| Crystal | Symmetry | Case | Functional | Remark | Result |
|---|---|---|---|---|---|
| adsorbate-free Mo (110) facet | - | C atom (bonded to H and 2 C, and to Mo of the surface; C-C 1.44 to 1.47 Å, C-surface Mo 2.46 Å) of intact adsorbed thiophene, adsorption density 0.89 nm⁻² | r2SCAN on r2SCAN+rVV10 geometries | at best metastable, as a reacted form is lower | net Bader charge of the carbon atom in the ground state -0.29 e; final-state Bader charge of C, including the core-hole charge -1.21 e; adsorbate's uptake of Bader electrons in response to core ionisation (overstates the charge transfer) 0.83 |
| gas-phase dissociative electron attachment e⁻ + Al(vinyl)Cl2 → AlCl2⁻ + C2H3 | - | - | CCSD(T)//ωB97X-D3(BJ) | not checked against measurements | thermochemical threshold at 0 K 1.60 eV |
| wz-Al0.75Sc0.25N with a cation-site Y concentration of 4.17% | - | zero external stress, single Al34Sc12Y2N48 SQS cell, concerted ferroelectric switching via layered hexagonal geometry | LDA | - | half the switched polarization along c 113.1 μC cm⁻² |
| wurtzite ZnO co-doped with Li (4.17% of cation sites) and B (4.17% of cation sites) | - | cell and ions relaxed to zero stress, single Zn44Li2B2O48 SQS cell | r2SCAN | the same calculation in r2SCAN+rVV10 missed its lab check | high-frequency relative permittivity ε_∞ perpendicular to c 4.17; optical dielectric constant along the c-axis 4.24 |
| indium interstitial in amorphous Al2O3 | - | E_F = E_CBM − E_g/2 | r2SCAN | not checked against measurements; a learned potential made the glass | ground-state charge state 1 e |
| SiO adsorbed on Ru(0001) | - | - | detailed balance with unit sticking on RPBE//rev-vdW-DF2 | the same calculation in rev-vdW-DF2 missed its lab check on binding energies | log10 k_des (s⁻¹) at 200 °C -5.8; log10 k_des (s⁻¹) at 300 °C -1.9; log10 k_des (s⁻¹) at 400 °C 0.7 |
| a-Si3N4 with an areal density of 4.3 per nm² for NH2 and 4.3 per nm² for NH | - | reaction APTES → C9H22NO3Si* + H* (by N-H scission, opening one of the surface's Si-N bonds; APTES = (3-aminopropyl)triethoxysilane), in-plane cell area 1.16 nm², pressure of the gas 10 Pa | transition-state theory on HSE06-D3(BJ)//r2SCAN+rVV10 | r2SCAN+rVV10 missed its lab check on sticking probabilities; crowded by its periodic images; its edge-sharing tetrahedra may be unusually reactive; one patch of a glass that a learned potential made; the product can fall back, so it assumes a further step that takes 1 s; the slab has a lower form | log10(net TOF / s⁻¹) at 150 °C, without competing reactions -2.2; log10(net TOF / s⁻¹) at 250 °C, without competing reactions -4.1; log10(net TOF / s⁻¹) at 350 °C, without competing reactions -6.0; log10(net TOF / s⁻¹) at 450 °C, without competing reactions -7.3 |
| aqueous cleavage of the Hf-N bond of Hf(NH2)3-NHHf(NH2)3 (a cluster model of a nitrogen-rich nitride of Hf) by F⁻ | - | explicit solvation by 3 further H2O, 1 mol dm⁻³ etchant, mechanism in which the metal first coordinates the new ligand | B3LYP-D4/C-PCM | this method missed its lab check; the metal has fewer neighbors than in many solids, so may react far more easily than its film; the metal may hold too few waters; ωB97M-V's barriers on metals are below measured ones; forms with a further bridge, which can be much lower, were left out | ΔG at 25 °C from the lower to the upper of the two points defining the ωB97M-V barrier 29.6 kJ/mol |
| GaAl7N8 | Cm | P on Al's site, an ordered alloy, on the 4b site with 4 N neighbours at a mean 1.89 Å | G₀W₀@r2SCAN + r2SCAN relaxation energies | the host's gap may be too narrow; not converged with the cell's size; not checked against measurements | (0/2−) CTL above the VBM 5.11 eV |
| alpha-NaHg | - | r2SCAN-optimized geometry with lattice parameters c < a < b | HSE06 + Boltzmann transport with a constant mean free path | the same calculation in r2SCAN missed its lab check; so anisotropic that a polycrystal's value can lie far from the mean | 1/(e·abs(mean R_H)) at 295 K 1.46 ×10²² cm⁻³; μ_H/λ at 295 K (mean free path λ in nm) 2.37 cm2/V·s |
| gaseous InMe(O2CH) | - | name: (formato)(methyl)indium | binary-encounter-Bethe (BEB) theory on Hartree-Fock orbitals with an ωB97M-V threshold | not checked against measurements | total electron ionization (EI) cross-section maximum 11.2 Å²; electron energy at which the ionization cross section peaks 86 eV |
| antiparallel bilayer of GaS in AbbA CbbC stacking | - | stacking listed bottom to top, anions in uppercase | optB86b-vdW | not checked against measurements; sensitive to the choice of valence shells | energy relative to AbbA BaaB stacking -0.44 meV per unit cell; vertical separation between the closest atomic planes of neighboring layers 3.104 Å |
| H⁻ + Ru(CO)2⁺ ion-pair channel of gas-phase RuH(CO)2 under electron impact | - | - | CCSD(T)//ωB97X-D3(BJ) | not checked against measurements | thermochemical threshold at 0 K 9.46 eV |
| splitting of Si2Cl6(ads) into 2 SiCl3(ads) fragments over Si-terminated tetragonal MoSi2 (112) | - | - | harmonic transition-state theory on optB88-vdW//rev-vdW-DF2 | the same calculation in rev-vdW-DF2 missed its lab check on barriers; the path may rise further; only an estimate, as no saddle converged | log10 of the rate constant of the forward reaction in s⁻¹ at 200 °C 6.9; log10 of the rate constant of the forward reaction in s⁻¹ at 300 °C 7.8; log10 of the rate constant of the forward reaction in s⁻¹ at 400 °C 8.5; log10 of the backward rate constant in site⁻¹ s⁻¹ at 300 °C and unit coverages -7.0; log10 of the reactive sticking coefficient at 300 °C -3.2 |
| gas-phase dissociative ionization e⁻ + GeH3(OSiMe3) → GeH2(OSiMe3)⁺ + H + 2 e⁻ | - | - | B2GP-PLYP-D3(BJ)//ωB97X-D3(BJ) | not checked against measurements | thermochemical threshold at 0 K 10.42 eV |
| glassy SiO2 of low density | - | reaction Si-O + H2O → Si-OH + H-O of one molecule with one Si-O bond, single site chosen for a low-energy TS and product: bond length 1.63 Å, Si under attack bound to 4 O, departing O bound to 2 Si with a bond angle of 160° | r2SCAN+rVV10 | the glass is a bond-switching model | ZPE correction to the energy of the unreacted molecule next to the bond (relative to the free gas and bare glass) 0.11 eV; zero-point energy correction to the transition-state energy relative to the free gas and the empty glass 0.00 eV; ΔZPE of reaction (vs. free molecule + bare glass) 0.11 eV |